Calculated properties

Calculations on WZr$_{2}$S$_{4}$Se$_{2}$ (P$\bar{6}$m2, #187) with GFN1-xTB (tight binding) (remark: doubtful: it relaxed to a cell whose proportions differ from the given one's by over 8%) yield an average volume per atom of 20.6 Å3/atom.
With hybrid DFT (HSE06), we obtain for MnRu$_{3}$Co (I4mm, #107) (at the lattice parameters of MnFe$_{3}$Co) a computed E$_{g}$ of 0.00 eV.
With HLE16, we obtain for LiCuZnHfS$_{4}$ (P222, #16) (uniaxially strained by +2% along [010]) a harmonic mean of the directional hole effective masses of 2.728 m0.
With HSEsol+SOC, we obtain for HfTa$_{2}$Ge$_{2}$ (P4/mbm, #127) (uniaxially strained by +2% along [110]) a computed E$_{g}$ of 0.00 eV.
With DFT (r2SCAN), we obtain for WV$_{4}$ (I4/m, #87) (ε$_{biax}$ = -1% in the (001) plane) an out-of-plane strain normal to (001) of 0.956 %.
Calculations on Ag$_{6}$SbPSe$_{6}$ (R3, #146) with MACE-MPA-0 (machine-learned potential) yield a formation enthalpy of -0.11 eV atom⁻¹.
With PET-OMat-S (machine-learned potential), we obtain for SrPdSe (I4$_{1}$md, #109) a formation enthalpy of -1.20 eV atom⁻¹.
With optPBE-vdW, we obtain for CdHg$_{3}$STe$_{3}$ (Amm2, #38) (ε$_{biax}$ = +1% in the (001) plane) an average volume per atom of 34.7 Å3/atom.
Calculations on Cu5Al4 (I4/mmm) with rSCAN (remark: doubtful: it includes the strain energy of another functional's geometry) yield a formation enthalpy of -0.15 eV atom⁻¹.
With HSE06+BSE, we obtain for Sr$_{2}$TeBr$_{2}$ (R$\bar{3}$m, #166) a binding energy E$_{b}$ of the lowest-energy direct exciton of 0.477 eV, a first bright exciton energy E$_{X}$ of 3.463 eV and a real part of the complex refractive index at 589 nm with excitonic effects of 2.249.
With MACE-MPA-0 (machine-learned potential), we obtain for Nb$_{5}$Pb (Cmmm, #65) (ε$_{biax}$ = +0.5% in the (010) plane) a strain energy E$_{s}$ of 0.724 meV per atom and an avg. in-plane stress (+ = tension) of 1.202 GPa.
Calculations on CoGa$_{2}$ (Fddd, #70) with DFT (r2SCAN) yield an average volume per atom of 14.0 Å3/atom.